## ordered GaSb0.75P0.25 (space group P-43m)
r2SCAN+D4 results
GaSb–GaP mixing energy (F-43m endmembers as reference): 52.70 meV/atom

## ordered GaSb0.5P0.5 (space group P-4m2)
optB88-vdW results
GaSb–GaP mixing energy (F-43m endmembers as reference): 70.23 meV/atom